DFT results

| crystal | symmetry | functional | decomposition energy ΔEd (compound minus competing phases) [meV per atom] | energy of cohesion [eV per atom] |
|---|---|---|---|---|
| As1 K1 Se5 Si3 | No. 1 | r2SCAN | 53 | 3.63 |